Computed values

formula & space group & case & theory & result & experiment \\
\hline
InCl2F & Immm & wavelength: 193, thickness: 2000, diameter: 80, bias: 5, gap: HSE06, bands: semilocal & AMSET (on r2SCAN's bands) & photodiode electron mobility μn 22.5 cm² V⁻¹ s⁻¹; photodiode hole mobility μh 0.9 cm² V⁻¹ s⁻¹ & - \\
AlBe2F7 & P312 & - & DD-RSH-CAM & calculated excess of the smallest direct bandgap over the fundamental bandgap at the DD-RSH-CAM level 0.02 eV & - \\
Ga4Sb2SnTe & I-42m & - & strained cells' levels (r2SCAN, without spin-orbit coupling) & conduction-band deformation potential 8.1 eV & - \\
YMg5Al9C10 & P1 & - & r2SCANh & static k value 22 & - \\
Hg2S4Tl2Zn & Pbcn & - & HSE06 & calculated Eg^dir 1.74 eV & - \\
Cu2NiO3 & Pmmn & - & r2SCAN+U & mean free path at which the normalized cumulative κph reaches 0.5 at room temperature in r²SCAN+U BTE calculations 107.4 nm; four-phonon contribution to the total scattering rate of heat-carrying phonons at room temperature (BTE, r2SCAN+U) 6.9 % & - \\
Ga8Te7Se5 & P1 & - & r2SCAN, static, by perturbation theory & max. static d_eff (all polarizations parallel) 260.04 pm/V; static Kurtz–Perry effective NLO coefficient dKP 134.83 pm/V & - \\
ZnZrN2 & Pna21 & - & r²SCAN & bulk modulus B 143 GPa & - \\
ordered Zr0.875Ti0.125NbO3N & P1 & - & HSE06 & cell volume per atom 11 A^3/atom & - \\
Ac2Ge2O7 & P2_1/c & - & r²SCAN & cell volume per atom 15 A^3/atom & - \\
S3Tm4 & R-3m & - & linear response in r2SCAN & electron-phonon mass enhancement parameter λ at the r2SCAN level 0.39 & - \\
PtI2 & Im-3m & - & r²SCAN & ρ 6.55 g cm⁻³; energy relative to competing phases 99 meV atom⁻¹; atomisation energy per atom 2.84 eV per atom & PtI2 (P21/c): density = 7.65 g/cm³; PtI2 (phase not stated): cohesive energy = 2.87 eV per atom (heats of formation) \\
AlB2-type B2V & - & - & r²SCAN & λ × mean-squared phonon energy from r2SCAN (SOC correction included, if any) 903 meV²; logarithmic average phonon frequency ω_log in r2SCAN, including any spin-orbit correction 43.9 meV & - \\
BiCaMg4Sb3Sr & P3m1 & - & r²SCAN & cell volume per atom 30 A^3/atom & - \\
Al5Li & Cmcm & - & optB86b-vdW & magnetic moment per atom 0.0 μB/atom & - \\
Ge2SeZn & R3m & - & HSE06 with spin-orbit coupling where it matters, over all directions & me* 0.23 mₑ & - \\